At the PBE0-D3(BJ) level, the gas-phase reaction W(PF3)3 → W(PF3)2 + PF3 shows a W-P bond length to the leaving ligand in the reactant of 2.197 angstrom, an overall Wiberg-Mayer bond order between the leaving ligand and the rest of the complex of 1.31, a relaxed stretching force constant of the bond being broken of 336 N/m, a QTAIM charge of the leaving ligand in the reactant of -0.21 e and a vertical bond dissociation energy, electronic energy only of 308 kJ mol⁻¹.

According to optB88-vdW//r2SCAN+rVV10, GeCl4 adsorbed on buckled-dimer p(2×2) phase of the clean (100) face of silicon (slab cell with a surface area of 1.18 nm²) (remark: not checked against measurements; a lower, reacted state exists) has an energy of molecular adsorption, with negative values meaning bound of -0.59 eV.

At the DFT-r2SCAN level, a Vac_Zn-H_i pair in B4 ZnO (Cs-symmetric defect, net charge -1) (remark: further local modes may be missing) shows a bond length r(H–O) in the defect centre of 0.982 angstrom, a H···A distance (A = nearest acceptor faced by the defect H, here O) of 2.513 angstrom and a total magnetic moment (spin contribution) of 0 Bohr magnetons.

At the r2SCAN+rVV10 with HSE06 band edges level, Ag on Cd's site in wurtzite CdS (P63mc) (remark: a further charge may be stable; this method missed its lab check) shows a highest stable charge state of 0.00 e and a lowest stable charge state of -1 e.

At the HSE06+rVV10 on r2SCAN+rVV10 geometries level, Ir (single atom) / free-standing pristine 1L GaSe (remark: the same calculation in r2SCAN+rVV10 missed its lab check; may not be converged) shows an ETS − E_free atom for penetration through the sheet of -1.56 eV.

According to ωB97M-V//ωB97X-D3(BJ), gaseous Ta(NH2)5 (name: pentaamidotantalum) has a N 2p character of the vertically ionized orbital of 98 % and an RMS radius of the orbital vacated by vertical ionization of 2.2 angstrom.

At the DFT-r2SCAN level, an In atom (with a share of the trapped electrons; neighbours O at 2.16, 2.18, 2.32 and 2.36 Å; nearest metal In at 2.90 Å; 5.51 Å from the defect) at interstitial H (charge -1; as a hydroxyl; nearest metals In at 2.6 Å, In at 2.6 Å, Zn at 2.7 Å, Zn at 2.8 Å and Zn at 3.0 Å) in amorphous oxide with a metal composition of In:Ga:Zn = 2:1:2 (remark: a learned potential made the glass; it may ionize in a larger cell; metals trap two of the electrons, and in HSE06 such forms are almost never as stable as charge +1; includes a lasting rearrangement of the glass) shows an increase in s-electron count within the atomic sphere relative to the same atom without the defect of 0.17.

At the HSE06 on r2SCAN+rVV10 geometries level, t-phase ZrO2 (space group P42/nmc) with 9.38 cation% Al and 9.38 cation% V (fully relaxed Zr26Al3V3O64 supercell, one special quasi-random structure) (remark: not checked against measurements; the polar phase is strongly distorted; the tetragonal cell is distorted, and is tetragonal only on average) shows an E_HOMO − E_HOMO(polar Pca2_1 phase), anion-aligned of 0.03 eV and a conduction band minimum relative to that of the polar Pca21 phase (aligned at the anions) of 0.47 eV.

At the B3LYP-D4/C-PCM with no outer waters level, aqueous C4H16N3³⁺ (singlet, protonated at amine N ×3; ligand, in any protonation state: diethylenetriamine) shows a maximum harmonic vibrational wavenumber of 3484 cm-1.

At the r2SCAN+rVV10 level, a freestanding (110)-oriented ZrO2 thin film 8 cation layers thick, cut from the ferroelectric orthorhombic Pca2_1 phase (c-axis polarization, NH-for-O substitution on both sides of the slab (3 per side, cell area 37 Å²)) (remark: not checked against measurements) shows a surface energy (mean of both faces, relative to the crystal and free NH3 and H2O at 0 K) of 3.29 J m-2, an energy with respect to the bulk monoclinic (P21/c) phase and isolated NH3 and H2O molecules at 0 K of 989.1 meV per cation, a bulk energy of the parent phase with respect to monoclinic P21/c bulk of 34.8 meV per cation and a surface functionalization energy per O replaced by NH (from the bare film, reactant NH3, byproduct H2O, negative if downhill) of 1.087 eV.

At the DFT-r2SCAN level, the fcc Rh(111) / 6 atomic planes of rock-salt TiN(001) / fcc Rh(111) junction (listed from the bottom up, matched at 16:11:16 surface cells, strained by up to 1.6%, each crystal's close-packed rows turned from the last one's by 4° then 4°, the two leads twinned) (remark: an idealized interface) shows a spacing between the terminal TiN plane and the first plane of the upper Rh of 1.97 angstrom, a min. N-Rh interatomic distance, TiN/Rh (top interface) of 2.01 angstrom and a min. Ti-Rh interatomic distance, TiN/Rh (top interface) of 2.40 angstrom.

At the PBE0-D3(BJ)//ωB97X-D3(BJ) level, the gas-phase dissociative ionization e⁻ + AlMe2Ph → AlMePh⁺ + CH3 + 2 e⁻ (remark: not checked against measurements) shows an Eth (thermochemical, 0 K) of 9.53 eV.

According to DFT-HSE06, B on Se's site in free-standing monolayer InSe has a favored charge state with the Fermi energy at the gap centre of 0.00 e, a most positive stable charge state of 1 e and a most negative stable charge state of -1 e.

At the rev-vdW-DF2 level, the reaction Ti(CH3NCH2)(N(CH3)2)2(Cp)* → Ti(N(CH3)2)2(Cp)* + CH3NCH2* on Si-terminated C54-TiSi2(111) (remark: this method puts whole depositions too far uphill) shows an energy change of the surface reaction, each species adsorbed on its own of -1.05 eV.

According to rev-vdW-DF2, Zn_Ti in Al3Ti(110) (Al-terminated, site depth 4.0 Å) has a height h of Zn above the top atoms of the bare surface of -3.72 angstrom, a deviation of the zinc atom from the regular lattice position of 0.31 angstrom, a d_min(Zn–Al) of 2.72 angstrom, a net Bader charge of Zn of -0.53 e and a max. host atom displacement of 0.26 angstrom.

According to DFT-r2SCAN, polar orthorhombic (Pca21) ZrO2 with Te on 3.12% of the cation sites (stress-free, one quasi-random Zr31TeO64 cell, single domain, axis 1 the long one and 3 along the polarization as counted from fluorite) (remark: not checked against measurements) has a second-order elastic constant C44 of 86 GPa, a second-order elastic constant C55 of 84 GPa and a second-order elastic constant C66 of 117 GPa.

According to transition-state theory on optB88-vdW//r2SCAN+rVV10, the reaction C4H10O3P* + H2 → BuPO3H2 + H* at a full inhibitor layer of butylphosphonic acid (bound by BuPO3H2 + OH* → PC4H10O3* + H2O; 5.4 per nm²) on amorphous Al2O3 surface with an OH density of 7.2 nm⁻² (supercell area 1.11 nm², p_gas = 10 Pa) (remark: r2SCAN+rVV10 missed its lab check on layers' densities and losses; a higher saddle may lie on the way; one patch of a glass that a learned potential made; other bonds change too; the loss may only thin the layer; the reference surface relaxed to a lower form; the slab has a lower form) has a lg(r_net / s⁻¹) per site, competing pathways excluded, T = 150 °C of -21.3, a lg(r_net / s⁻¹) per site, competing pathways excluded, T = 250 °C of -15.3, a lg(r_net / s⁻¹) per site, competing pathways excluded, T = 350 °C of -12.2 and a lg(r_net / s⁻¹) per site, competing pathways excluded, T = 450 °C of -10.1.

According to ωB97M-V//r2SCAN+rVV10, atomic H adsorbed on AlN(10-10), with one OH on each top Al and one H on each top N (coverage 1.08 per nm²) (remark: not checked against measurements; the surface is metastable, as it has a lower form) has an electronic adsorption energy ΔE_ads, exothermic negative of 0.02 eV and an energy of adsorption from half an isolated H2 molecule of 2.37 eV.

At the transition-state theory on RPBE with r2SCAN+rVV10's prefactor level, a single F adatom on Mo(110) (remark: the same calculation in r2SCAN+rVV10 missed its lab check on barriers) shows a rate constant k_hop(25 °C) per path, second easiest direction of 1.1e+08 s⁻¹, a rate constant k_hop(100 °C) per path, second easiest direction of 9.5e+08 s⁻¹, a rate constant k_hop(250 °C) per path, second easiest direction of 1.1e+10 s⁻¹ and a rate constant k_hop(400 °C) per path, second easiest direction of 4.3e+10 s⁻¹.

At the LAK on r2SCAN geometries level, an O atom (bonded to 3 In; 3.39 Å from the defect) at an O vacancy (charge 0; the missing O was bonded to 3 In; nearest metals In at 1.8 Å, In at 1.9 Å, In at 2.3 Å, Ga at 3.2 Å and Zn at 3.6 Å) in low-density amorphous structure of InGaZnO4 at 4.75 grams per cubic centimetre (remark: such values missed their lab check; a learned potential made the glass) shows a NQCC C_Q for ¹⁷O of 5.00 MHz.

According to RPBE ΔSCF on r2SCAN+rVV10 geometries, an O atom (in CO; bonded to C) of the adsorbed product of the step Ru(dmbd)(CO)3 → Ru(dmbd)(CO)2* + CO* (dmbd = 2,3-dimethylbutadiene) on pristine Rh(111) (coverage 1.01 × 10¹⁴ cm⁻²) (remark: its lab check passed, but had no case like this; the product may have lower forms) has an O 1s binding energy (referenced to the Fermi level, calibrated to one measured line) of 530.41 eV.

According to PBE0-D3(BJ)//ωB97X-D3(BJ), the gas-phase ion-pair formation e⁻ + MoCp2(OMe) → MoCp2⁺ + OCH3⁻ + e⁻ (remark: not checked against measurements) has an Eth (thermochemical, 0 K) of 6.96 eV.

At the r2SCAN+rVV10 level, one Zn atom on free-standing graphene with a divacancy whose 4 rim atoms are replaced by O (where it lands, in a periodic sheet of 70 atoms) shows an E_vac − EF on the atom's side of 4.06 eV.

According to r2SCAN-D4//ωB97X-D3(BJ), the gas-phase dissociative electron attachment e⁻ + SnCl2(NEt2) → SnCl2⁻ + NEt2 (remark: not checked against measurements) has an Eth (thermochemical, 0 K) of -0.58 eV.